r2SCAN+rVV10 run on amorphous SiO2 surface model (OH coverage = 4.1 nm⁻²), band of the Si-O stretch of OH bonded to Si (mixed with the motion of the slab's own bonds; the lower in wavenumber of 2 such; one mode per cell) at the reacting site before the step O-H* + SiPh(OMe)3 → O-SiPh(OMe)2* + MeOH, 1.5 nm² cell (remark: such values missed their lab check in r2SCAN+rVV10; one small patch, and a learned potential made the glass; less sure, as it couples to atoms that were held) finished: harmonic frequency ω = 924 1/cm, harmonic wavenumber after deuteration (H → D) = 907 1/cm
rev-vdW-DF2 run on Si (001) (2×1 phase, Cl-capped elsewhere), band of the symmetric As-Cl stretch of Cl bonded to As (one mode per cell) at the reacting site after the step AsCl3(g) → AsCl2* + Cl* (at the two atoms of one dimer (bare Si and bare Si)), 2.4 nm² cell (remark: the product may have lower forms) finished: harmonic frequency ω = 380 1/cm